Simulation summary

Task: estimate the SevenNet-0+D3(BJ) (machine-learned potential) result for WMoS4 (P-3m1) (+1% biaxial strain in the (0001) plane).
Answer: strain energy 3.129 meV/atom and average of the two in-plane principal stresses (tension taken as positive) 2.834 GPa

Task: estimate the PET-OMat-S (machine-learned potential) result for MoSb2 (Pnnm) ((001) biaxial strain, ε = +0.8%).
Answer: strain energy 1.545 meV/atom and average of the two in-plane principal stresses (tension taken as positive) 1.241 GPa

Q: What does PET-OMat-S (machine-learned potential) give for AgIn4AuSn4 (C2) ((010) biaxial strain, ε = +2.4%)?
A: The strain energy is 3.630 meV/atom and the average of the two in-plane principal stresses (tension taken as positive) is 0.889 GPa.

Q: What does PET-OMAD-S (machine-learned potential) give for Al8P4Sb3As (R3m) ((0001) in-plane biaxial strain of -4.5%, no out-of-plane cell relaxation)?
A: The strain energy is 51.69 meV/atom and the average of the two in-plane principal stresses (tension taken as positive) is -8.457 GPa.

Task: estimate the PBE+D3(BJ) result for Hf3ZrSe5Te3 (Pm) ((001) biaxial strain, ε = -1.5%).
Answer: strain energy 3.902 meV/atom and average of the two in-plane principal stresses (tension taken as positive) -1.619 GPa

Q: What does DFT (PBE) give for HfZrO4 (I41/a) (+1.5% biaxial strain in the (001) plane)?
A: The strain energy is 8.487 meV/atom and the average of the two in-plane principal stresses (tension taken as positive) is 7.760 GPa.

Task: estimate the DFT (PBE) result for W2MoO9 (Cmmm) (-1% uniaxial strain parallel to [100]).
Answer: strain energy 1.826 meV/atom and uniaxial stress σ (positive in tension) -3.541 GPa

Q: What does DFT (PBEsol) give for chalcopyrite AgGaSe2 ((001) biaxial strain, ε = -3.6%)?
A: The strain energy is 12.07 meV/atom and the average of the two in-plane principal stresses (tension taken as positive) is -2.271 GPa.